DFT results

Crystal & Space group & Method & Maximum atomic magnetic moment μ_max [μB] & Js [T] & Energy advantage of parallel spin alignment over the best alternative arrangement [meV per magnetic atom] \\
\hline
O5Sc2Tc & Cmcm & DFT-r2SCAN & 1.58 & 0.00 & -5 \\